Computed values

r2SCAN+rVV10 run on clean Si(100)-p(2×2) with buckled dimers, surface Si atom (bonded to 3 Si, and to N of the adsorbate; 0.4 Å below the adsorbate-free surface's top heavy atom) beside intact adsorbed pyridine, coverage 0.85 per nm² finished: shortest bond length Si-Si = 2.36 Å, longest bond length Si-Si = 2.42 Å, bond length Si-N (to the adsorbate) = 1.89 Å